First-principles data

According to r2SCAN+rVV10, the etch step (*C)3SiH + HF(g) → (*C)3SiF + H2(g) (HF replacing H) on 4H-SiC(0001) surface with each topmost Si atom terminated by one H atom (0.98 nm² surface cell) (remark: this method missed its lab check on barriers; on the hexagonally stacked one of this polytype's two terraces) has an activation barrier relative to the adsorbed reactants of 1.47 eV, a barrier height relative to the separated reactants of 1.35 eV and a backward barrier from the surface-bound products of 2.76 eV.
According to r2SCAN+rVV10, the reaction Si-H* + SiHCl3 → Si-SiCl3* + H2 on Si(110) surface with each topmost Si atom capped by one hydrogen atom (1.25 nm² supercell) (remark: this method missed its lab check on barriers) has an activation energy from the adsorbed state of 2.51 eV and a TS energy relative to separated reactants of 2.22 eV.
According to RPBE//r2SCAN+rVV10, the ligand transfer F* + Hacac → acac* + HF, which hands acac to a top Zr atom (originally bonded to 5 F and 3 O) on F-terminated m-ZrO2(-111) (18.0 F nm⁻²) (1.33 nm² surface cell) (remark: r2SCAN+rVV10 missed its lab check on barriers; the barrier may be largely the molecule's release from another site; the starting site has a lower form; the surface is metastable, as it has a lower form) has an activation barrier relative to the adsorbed state of 1.62 eV and a TS energy relative to separated reactants of 1.66 eV.
At the optB88-vdW//r2SCAN+rVV10 level, the reaction Ru(EtCp)(dmpd) → Ru(EtCp)* + dmpd* (Ru(EtCp)(dmpd) = (2,4-dimethylpentadienyl)(ethylcyclopentadienyl)ruthenium) at a full inhibitor layer of butanethiol (bound by BuSH → C4H9S* + ½ H2; 5.6 per nm²), less one molecule per cell, on bare TiN(100) (1.78 nm² cell) (remark: not checked against measurements; from a constrained structure, not a true saddle; its electronic state is in doubt; the inhibitors move aside, over an unknown barrier; the reference layer relaxed to a lower form) shows an activation energy from the adsorbed state of 8.59 eV.
At the rev-vdW-DF2//r2SCAN+rVV10 level, the reaction WF6 → WF5* + F* (dissociative adsorption) on clean ZnO(10-10) surface (wurtzite, B4) (1.34 nm² surface cell) (remark: r2SCAN+rVV10 missed its lab check on barriers) shows an activation barrier relative to the adsorbed state of 0.24 eV, a transition state energy with respect to the isolated reactants of -1.31 eV and a ΔE‡_rev of 0.20 eV.
According to HSE06-D3(BJ)//r2SCAN+rVV10, the etch step CF4(g) → CF3 (on 1 O) + F (on 1 Hf) (CF4 breaking its C-F bond) on unmodified (-111) face of monoclinic-phase HfO2 (1.31 nm² surface cell) (remark: not checked against measurements) has an activation barrier relative to the adsorbed state of 2.26 eV, a TS energy relative to separated reactants of 1.98 eV, an activation barrier in the reverse direction of 4.04 eV and an Ea,overall (largest rise from any state to a later one) of 2.26 eV.
At the HSE06-D3(BJ)//r2SCAN+rVV10 level, the reaction OH* + nPrCOOH → C4H7O2* + H2O (nPrCOOH = butanoic acid) on SiOCH, modeled as methylated amorphous SiO2 with 2.8 Si-CH3 and 1.4 OH per nm² (1.45 nm² supercell) (remark: r2SCAN+rVV10 missed its lab check on barriers; one patch of a glass that a learned potential made; the slab may have a lower form) shows an activation energy from the adsorbed state of 0.87 eV and a TS energy relative to separated reactants of -0.13 eV.
At the RPBE//r2SCAN+rVV10 level, the reaction H2 → H* + H* (dissociative adsorption) on bare Mo(110) (1.12 nm² cell) (remark: r2SCAN+rVV10 missed its lab check on barriers) shows an activation barrier relative to the adsorbed state of 0.06 eV, a transition state energy with respect to the isolated reactants of -0.14 eV and a ΔE‡_rev of 1.02 eV.
At the HSE06-D3(BJ)//r2SCAN+rVV10 level, the reaction OH* + EtSH → SEt* + H2O (surface group's replacement) on hydroxylated α-Al2O3(0001) with 15.3 bridging OH/nm² (1.37 nm² surface cell) (remark: not checked against measurements; a lower path may exist; the product isn't quite the equation's) shows an activation barrier relative to the adsorbed state of 2.66 eV, a transition state energy with respect to the isolated reactants of 2.06 eV, a backward barrier from the adsorbed products of 0.54 eV and a max(Ej − Ei) over all states i and later states j of the reaction path, including the desorbed state of 2.97 eV.
At the rev-vdW-DF2//r2SCAN+rVV10 level, the reaction N-H* + Si(nPr)(OMe)3 → N-Si(nPr)(OMe)2* + MeOH (Si(nPr)(OMe)3 = trimethoxy(propyl)silane) on amorphous Si3N4 with 4.3 NH2 and 4.3 NH per nm² (1.16 nm² cell) (remark: r2SCAN+rVV10 missed its lab check on barriers; its edge-sharing tetrahedra may be unusually reactive; one patch of a glass that a learned potential made; the slab has a lower form) shows an activation energy from the adsorbed state of 1.28 eV and a TS energy relative to separated reactants of 0.47 eV.
At the r2SCAN+rVV10 level, the reaction Al-O + H2O → Al-OH + H-O of one molecule with one Al-O bond in Zr2Al2O7 with an amorphous structure (for a representative 1.81 Å bond between the Al under attack (bound to 5 O) and the leaving-group O (bound to 1 Al and 2 Zr, at 112° and 133° to the bond)) (remark: barely checked against measurements; a learned potential made the glass; other bonds change too; probably about 0.2 eV too low, to judge by coupled cluster on molecules; the search is unsure in glasses with a metal; includes the molecule's move from another atom, where it may react more easily; the attacked bond doesn't fully break; a higher saddle may lie on the way) shows an energy barrier relative to the most stable pre-reaction complex at the bond of 0.42 eV.
According to RPBE//r2SCAN+rVV10, the reaction Hf(OtBu)4 → C16H35HfO4* + H* (by C-H scission; Hf(OtBu)4 = tetrakis(tert-butoxo)hafnium) on bare Cu(111) surface (1.48 nm² supercell) (remark: r2SCAN+rVV10 missed its lab check on barriers) has an activation energy from the adsorbed state of 1.53 eV and a TS energy relative to separated reactants of 4.22 eV.
At the r2SCAN+rVV10 level, the reaction SiH2Cl2 → SiH2Cl* + Cl* (opening one of the surface's Si-Ge bonds) on dimerized (100) face of Si0.5Ge0.5 (2×1 reconstruction, every dimer atom singly Cl-terminated) (1.22 nm² supercell) (remark: this method missed its lab check on barriers; a lower path may exist; one random arrangement of the alloy) shows an activation energy from the adsorbed state of 2.40 eV and a TS energy relative to separated reactants of 2.15 eV.
At the rev-vdW-DF2//r2SCAN+rVV10 level, the ligand transfer F* + Si(CH3)4 → CH3* + SiF(CH3)3, which hands CH3 to a top Al atom (originally bonded to 4 F and 2 O) on amorphous-state AlOF (1.39 nm² surface cell) (remark: r2SCAN+rVV10 missed its lab check on barriers; one site of one small amorphous model; the starting site has a lower form) shows an activation barrier relative to the adsorbed state of 1.98 eV, a TS energy relative to separated reactants of 1.50 eV, a backward barrier from the adsorbed product state of 0.94 eV and a largest cumulative energy rise from any state to a later one on the reaction and desorption pathway of 1.98 eV.
At the HSE06-D3(BJ)//r2SCAN+rVV10 level, the reaction Ru(acac)2(CO)2 → Ru(acac)(CO)2* + acac* (Ru(acac)2(CO)2 = bis(acetylacetonato)dicarbonylruthenium) on amorphous WO3 with 4.1 OH per nm² (a model of tungsten's native oxide) (1.46 nm² cell) (remark: r2SCAN+rVV10 missed its lab check on barriers; one patch of a glass that a learned potential made) shows an activation energy from the adsorbed state of 2.19 eV and a TS energy relative to separated reactants of 0.93 eV.
According to ωB97M-V//r2SCAN+rVV10, the reaction HfCl4 → HfCl3* + Cl* (dissociative adsorption) on bare GaAs(110) (1.35 nm² cell) (remark: r2SCAN+rVV10 missed its lab check on barriers) has an activation barrier relative to the adsorbed state of 0.47 eV, a transition state energy with respect to the isolated reactants of -0.81 eV, a reverse barrier from an intermediate of 0.35 eV and an Ea,overall (largest energy increase from any state to a later one) of 0.47 eV.
According to ωB97M-V//r2SCAN+rVV10, the reaction O-H* + B2H6 → O-BH2* + BH3* + H2 (with further changes of bonds) on amorphous Si2N2O with 1.7 NH2, 3.4 OH and 3.4 NH per nm² (1.18 nm² cell) (remark: r2SCAN+rVV10 missed its lab check on barriers; a lower path may exist; its edge-sharing tetrahedra may be unusually reactive; one patch of a glass that a learned potential made; other bonds change too; the slab has a lower form) has an activation energy from the adsorbed state of 0.95 eV and a TS energy relative to separated reactants of 0.53 eV.
According to r2SCAN+rVV10, the reaction Si-Si + HF → Si-F + H-Si of one molecule with one Si-Si bond in hydrogenated amorphous silicon (a-Si:H) containing 10% hydrogen (H12Si108 supercell) (at one 2.49 Å bond selected for its low-energy transition state, attacked Si coordinated to 4 Si, leaving Si to 4 Si at 82°, 111° and 132° to that bond) (remark: barely checked against measurements; a learned potential made the glass; other bonds change too; probably about 0.2 eV too low, to judge by coupled cluster on molecules; the highest of 2 saddles) has an energy barrier relative to the most stable pre-reaction complex at the bond of 0.80 eV.
According to RPBE//r2SCAN+rVV10, the etch step HF(g) → F (on 1 Al) + H (on 3 Al) (HF breaking its H-F bond) on bare Al(111) surface (1.10 nm² surface cell) (remark: not checked against measurements) has an activation barrier relative to the adsorbed state of 0.45 eV, a TS energy relative to separated reactants of 0.40 eV and an activation barrier in the reverse direction of 1.23 eV.
According to HSE06-D3(BJ)//r2SCAN+rVV10, the reaction Ga(CH3)3(g) + H* → Ga(CH3)2* + CH4(g) (exchange with a surface group; the molecule's C atom bonds to the surface group's H atom, and the rest of the molecule stays on the surface) at a surface P atom on H-capped In0.5Ga0.5P(001)-2×2 (one H per dimer, 1.28 nm² cell) (remark: not checked against measurements; one random arrangement of the alloy) has an activation barrier relative to the adsorbed state of 1.02 eV, a transition state energy with respect to the isolated reactants of -0.13 eV, a backward barrier from the adsorbed products of 1.31 eV and a max(Ej − Ei) over all states i and later states j of the reaction path, including the desorbed state of 1.02 eV.
According to RPBE//r2SCAN+rVV10, the etch step *RuO + *O → RuO2(g) (the Ru is an adatom, and takes O from the terrace) on Ru(0001) with 4.0×10¹⁴ cm⁻² O adsorbed on the terrace (1.01 nm² surface cell) (remark: not checked against measurements) has an E_act of 0.44 eV and a backward barrier from the adsorbed product state of 0.26 eV.
At the rev-vdW-DF2//r2SCAN+rVV10 level, the reaction O-H* + In(acac)3 → O-In(acac)2* + Hacac (first ligand exchange) on hydroxylated bixbyite In2O3(111), with 3.4 bridging OH per nm² (1.78 nm² cell) (remark: r2SCAN+rVV10 missed its lab check on barriers; crowded by its periodic images) shows an activation barrier relative to the adsorbed state of 0.47 eV, a transition state energy with respect to the isolated reactants of -1.01 eV and a backward barrier from the adsorbed products of 0.27 eV.
At the HSE06-D3(BJ)//r2SCAN+rVV10 level, the reaction SiMe3(NMe2) → SiMe3* + NMe2* (with further changes of bonds; SiMe3(NMe2) = (dimethylamino)trimethylsilane) on hydroxylated hexagonal La2O3(0001) slab with a surface OH concentration of 10.0 nm⁻² (1.20 nm² supercell) (remark: r2SCAN+rVV10 missed its lab check on barriers; the slab has a lower form; the surface has many forms, and lower ones may exist) shows an activation energy from the adsorbed state of 1.04 eV and a TS energy relative to separated reactants of 0.07 eV.
At the r2SCAN+rVV10 level, the etch step *ReCl3 + *Cl → ReCl4(g) (the Re is an adatom, and takes Cl from the terrace) on Re(0001) with 5.7×10¹⁴ cm⁻² Cl adsorbed on the terrace (1.05 nm² surface cell) (remark: not checked against measurements) shows an E_act of 0.19 eV and a backward barrier from the adsorbed product state of 0.20 eV.